DFT results

anti-CdI2-type dititanium monoxide
functional: DFT-PBE
lattice constant a: 2.980 Å
lattice constant c: 4.808 Å
density: 5.018 g/cm³
mean distance to the nearest neighbour: 2.145 Å
shortest distance between two atoms: 2.145 Å
experiment: a = 2.96 Å (anti-CdI2 type, 298 K), density 5 g/cm³ (hexagonal, X-ray density)